{"formula": "monoclinic zirconia", "case": "N_{O}-Mg_{Zr} pair", "xc": "PBE0", "remark": "Mg_Zr–N_O(+5) has rearranged away from the named sites; Mg_Zr–N_O(+5) may not be converged", "binding energy E_b for (Mg_{Zr}–N_{O})^{•••••} from Mg_{Zr}^{×} + N_{O}^{•••••} (positive means attraction) [eV]": 3.12}
{"formula": "4H-silicon carbide", "case": "Ge_{Si}-Al_{Si} pair", "xc": "r2SCAN meta-GGA", "binding energy E_b for (Al_{Si}–Ge_{Si})′ from Al_{Si}′ + Ge_{Si}^{×} (positive means attraction) [eV]": -0.05}
{"formula": "o-hafnium oxide", "sg": "Pca21", "case": "Mg_{Hf}-La_{Hf} pair", "xc": "r2SCAN meta-GGA", "remark": "the host may rearrange around Mg_Hf(+1)", "binding energy E_b for (La_{Hf}–Mg_{Hf})^{×} from La_{Hf}′ + Mg_{Hf}^{•} (positive means attraction) [eV]": 1.23}
{"formula": "rutile TiO2", "sg": "P42/mnm", "case": "Ga on Ti's site next to a vacancy of O", "xc": "HSE06 hybrid DFT", "remark": "sensitive to the host's soft mode", "binding energy E_b for Fermi level at the host's own trapped hole's level (positive means attraction) [eV]": 0.27, "binding energy E_b for Fermi level in the middle of the gap (positive means attraction) [eV]": 0.29, "binding energy E_b for Fermi level at the host's own trapped electron's level (positive means attraction) [eV]": 0.07, "binding energy E_b for neutral pair from neutral constituents (positive means attraction) [eV]": 3.05}
{"formula": "A-lanthanum oxide", "case": "Si_{La}-Ge_{La} pair", "xc": "HSE06 hybrid DFT", "remark": "some electrons of Ge_La–Si_La(-4) may be the host's own; Ge_La–Si_La(-4) may not be converged; the host may rearrange around Ge_La–Si_La(-4)", "binding energy E_b for (Ge_{La}–Si_{La})′′′′ from Ge_{La}′′′ + Si_{La}′ (positive means attraction) [eV]": -0.50}
{"formula": "CuAu-I ordered InGaAs2", "sg": "P-4m2", "case": "Sn on In's site next to a vacancy of Ga, an ordered alloy", "xc": "HSE06 hybrid DFT", "remark": "Sn_In–v_Ga can rearrange into a lower defect; v_Ga can rearrange into a lower defect", "binding energy E_b for (Sn_{In}–v_{Ga})′ from Sn_{In}^{•} + v_{Ga}′′ (positive means attraction) [eV]": 0.61, "binding energy E_b for (Sn_{In}–v_{Ga})′′ from Sn_{In}^{•} + v_{Ga}′′′ (positive means attraction) [eV]": 0.82}
{"formula": "zinc-blende SiGe", "case": "v_{Ge}-B_{Ge} pair, ordered alloy", "xc": "HSE06 hybrid DFT", "remark": "B_Ge–v_Ge(0) can rearrange into a lower defect; v_Ge(0) can rearrange into a lower defect", "binding energy E_b for Fermi level at the valence band maximum (positive means attraction) [eV]": 0.48, "binding energy E_b for neutral pair from neutral constituents (positive means attraction) [eV]": 0.48}
{"formula": "α-Al2O3", "sg": "R-3c", "case": "Si on Al's site next to Si on Al's site", "xc": "HSE06 hybrid DFT", "binding energy E_b for (Si_{Al}–Si_{Al})^{••} from Si_{Al}^{•} + Si_{Al}^{•} (positive means attraction) [eV]": -0.44, "binding energy E_b for (Si_{Al}–Si_{Al})′′ from Si_{Al}′ + Si_{Al}′ (positive means attraction) [eV]": 2.05}